We ran MACE-MPA-0 (machine-learned potential) on the (11-20) surface of Al2NP (R3m) (8.7 Å film) and found that its surface energy per unit area is 0.6 J m⁻².
We ran HSE06 on Hg substituting for Zn in Mg2ZnO3 (P42/mmc) (1 in 8) (remark: doubtful: it includes the strain energy of another functional's geometry) and found that its substitution energy is 3.0 eV.
When hexagonal NaGeSb (P63mc) is calculated with PET-OMat-S (machine-learned potential), the shear modulus (VRH average) is 15.12 GPa, the Young's modulus E in the Hill approximation is 38.38 GPa, the c11 is 62.19 GPa, the c12 is 16.55 GPa, the c13 is 14.47 GPa and the c33 is 40.04 GPa.
When trigonal Li3PrSb2 (P-3m1) is calculated with LDA, the net magnetization is 0.4 Bohr magnetons per atom.
We ran r2SCAN+D3(BJ) on a neutral In-on-Au antisite in trigonal AuAg8In3 (P3m1) (supercell of 48 atoms) (remark: doubtful) and found that its DOS within ~0.4 eV of EF is 0.234 states/eV per atom.
When Te-site Sb (site 3 of 3) in triclinic Pt5Se7Te3 (P1) (1/6 substitution) is calculated with r2SCAN+rVV10 (remark: doubtful: it includes the strain energy of another functional's geometry), the substitution energy is -0.1 eV.
We ran HSEsol on tetragonal BaAg2Al2 (P4/nmm) and found that its computed band-gap energy is 0.0 eV.
When rhombohedral PbSnTe2 (R-3m) is calculated with SCAN, the computed smallest valence-to-conduction band gap at the same k-point is 0.448 eV.
We ran PET-OMAD-S (machine-learned potential) on tetragonal CaPd2GeSi (I4mm) and found that its c44 is 44.24 GPa, its Voigt-Reuss-Hill Poisson ratio ν_VRH is 0.343, its vL (polycrystal) is 4.657 km s⁻¹, its aggregate shear-wave velocity VS is 2.276 km s⁻¹ and its elastic Debye temperature θD is 292.4 K.
When a slab cut parallel to the (101) plane of Pd4Si (~9 Å thick, outermost Pd replaced by Pt) is calculated with r2SCAN, the work function φ is 5.1 eV.
When trigonal Y4Cu3AgSe8 (P3m1) is calculated with PBEsol, the electron effective mass is 0.69 m0.
We ran PBEsol on a slab cut parallel to the (100) plane of SrPdZnSn2 (roughly 9 angstroms thick, using the ordered phase's crystallographic axes, outermost palladium atoms replaced by platinum) and found that its mean nearest-neighbour distance is 2.792 Å, its z_max − z_min of the atomic positions is 7.239 Å and its nearest-neighbour separation between a substitutional atom and the host film is 2.616 Å.
When a neutral Sn vacancy in trigonal Y6CoSn2 (P31m) (supercell of 27 atoms) is calculated with LDA, the DOS within ~0.4 eV of EF is 1.278 states/eV per atom.
We ran HSE06 on triclinic Ag17Cu3 (P1) (remark: doubtful) and found that its DOS within ~0.4 eV of EF is 0.213 states/eV per atom.
We ran r2SCAN+D3(BJ) on Li2IrBr4Cl2 (P-1) and found that its theoretical density is 4.833 g/cm³, its mean nearest-neighbour distance is 2.433 Å, its cell parameter a is 6.357 Å, its b-axis length is 6.368 Å, its unit-cell parameter c is 6.852 Å and its average nearest-neighbor distance around Cl (CN = 3) is 2.432 Å.
When orthorhombic WMoS2Se2 (Pmc21) is calculated with r2SCAN+D3(BJ), the electron effective mass is 0.62 m0.
We ran r2SCAN on Ag substituting for Rh in HfRhNi2 (P4/mmm) (1 in 8) (remark: doubtful: two programs disagree under PBEsol) and found that its total spin moment per cell is 3.432 μB.
When triclinic Ta5Pd (P-1) is calculated with r2SCAN, the atomic volume is 17 Å^3/atom.
We ran HSE06 on orthorhombic Hg2SeTe(100) (Pmn21) (4.5 Å slab) and found that its computed smallest valence-to-conduction band gap at the same k-point is 1.929 eV.
We ran PET-OMat-S (machine-learned potential) on Ga substituting for Zn (6-fold site) in Au6Zn8Sn (R-3) (1 in 16) and found that its substitution energy is 0.1 eV.
We ran HSE03 on tetragonal MgScZr2(110) (P4mm) (4.5 Å slab) and found that its DOS within ~0.2 eV of EF is 1.047 states/eV per atom.
We ran HSE06 on SrCrF5 (C2/c) and found that its computed largest energy gap near the Fermi level is 4.561 eV, its computed electronic gap between occupied and empty levels is 4.561 eV and its highest spin moment of any atom is 2.551 μB.
When tetragonal CaMg5Y4(110) (P4/mmm) (10.7 Å slab) is calculated with r2SCAN, the computed band-gap energy is 0.0 eV.
We ran r2SCAN on monoclinic Y4AlCl5(010) (C2/m) (7.5 Å slab) and found that its EA is 2.8 eV.
When orthorhombic CuAl2PSe2 (F222) is calculated with r2SCAN, the atomic volume is 21 Å^3/atom.
We ran r2SCAN+D3(BJ) on a 2D sheet of rhombohedral TiP2S6 (R3) (2 layers thick) and found that its electron effective mass is 2.22 m0.
We ran OFR2 on a neutral V-on-Ti antisite in TiV2Sn (P42/mmc) (32-atom cell) and found that its DOS within ~0.4 eV of EF is 1.335 states/eV per atom.
When tetragonal Ta2Pt (I4/mcm) is calculated with EAM (force field) (remark: without LO-TO splitting), the highest optical phonon frequency at Γ is 189 1/cm.
We ran r2SCAN on the (100) surface of TiHf2NbO8 (Cmmm) (10.1 Å film) and found that its mean nearest-neighbour distance is 1.956 Å, its distance between the top and bottom atomic planes of the slab is 9.325 Å and its shortest interatomic distance is 1.886 Å.
We ran BLYP on P-site Sb (4-fold site) in hexagonal Na3Ca3AlP4 (P63mc) (1/16 substitution) (remark: doubtful: it includes the strain energy of another functional's geometry) and found that its substitution energy is 0.7 eV.
When a neutral In vacancy in orthorhombic RuIn2BiO8 (Cmmm) (supercell of 24 atoms) is calculated with r2SCAN, the average outward displacement of the defect's nearest neighbors is 0.095 Å and the displacement d_max of the most displaced host atom is 0.210 Å.
When Fe-site Pb in L12 Fe3Ga (Pm-3m) (1/24 substitution) is calculated with r2SCAN, the DOS within ~0.4 eV of EF is 0.494 states/eV per atom, the spin polarisation of the electronic states near the Fermi level is -27.90 %, the total spin moment per cell is 57.52 μB and the highest spin moment of any atom is 2.701 μB.